Calculated properties

We ran r2SCAN+rVV10 on orthorhombic ScSbN (space group Cmce, #64) and found that its volume is 18 Å³ per atom.
We ran DFT (r2SCAN) on the (01-13) surface of ScW2Re2C4 (space group P-3m1) and found that its surface energy is 2.8 J/m².
We ran r2SCAN+rVV10 on the (11-22) face of trigonal Te2SeO9 (space group P-3c1, #165) and found that its surface energy is 1.3 J/m².
When tetragonal Co2O(PO4) (space group P4122, #91) is calculated with DFT (r2SCAN), the net moment is 0.0 μB per atom.
We ran hybrid DFT (HSE06) on orthorhombic NaAgMoO4 (space group Imma, #74) and found that its calculated band gap is 4.0 eV.
When the (100) face of cubic CaFeSn3 (space group Pm-3n, #223) is calculated with DFT (r2SCAN), the surface energy is 0.7 J/m².
When monoclinic SrMo2O6 (space group P21/c, #14) is calculated with DFT (r2SCAN), the energy of formation is -2.4 eV per atom.
When cubic CaTh2Sc (space group Fm-3m, #225) is calculated with DFT (r2SCAN), the net moment is 0.0 μB per atom.
When monoclinic Li3Fe2O5 (space group Cm, #8) (double counting: following, bands: pbesol, kelvin: 600) is calculated with PBEsol+DMFT at 600 K, the magnetic ions' share of the states at the poorer edge of the gap by DMFT, taken as 0 if there is no gap or a wide band sets it is 0.00 %.
When the (011) surface of MgCoNi (space group Imma) is calculated with DFT (r2SCAN), the surface energy is 1.8 J/m².
When tetragonal Sc4ZrN2 (space group I4/mmm, #139) is calculated with DFT (r2SCAN), the net moment is 0.0 μB per atom.
When HfTa3Mn3Fe4Zn (space group P3m1) is calculated with DFT (r2SCAN) (remark: the magnetic order is undecided), the largest atomic moment is 2.59 μB, the magnetisation is 0.60 T, the size of the spin polarisation at Fermi level is 1 % and the lead of parallel spins over the best other order is -16 meV per magnetic atom.